Simulation summary

Formula & Space group & Case & Theory & Remark & Principal component of A(⁹³Nb) with the smallest absolute value [MHz] & ⁹³Nb principal hyperfine coupling constant of intermediate magnitude [MHz] & ⁹³Nb HFC principal value (largest in magnitude) [MHz] & Core-polarization contribution to the ⁹³Nb isotropic hyperfine coupling constant [MHz] \\
\hline
monoclinic HfO2 & P21/c & N on O's site next to Nb on Hf's site, charge +1, spin 1/2, on the O site with 3 Hf at a mean 2.08 Å, about C1 symmetry, nucleus: Nb with 6 O at 1.92 to 2.20 Å and 1 N at 2.01 Å, part of the defect, 2.01 Å from the atom with the most spin & DFT-HSE06 & transition-metal guests' couplings missed their lab check; this charge is never the stable one & -42.2 & -47.0 & -53.5 & 1.43 \\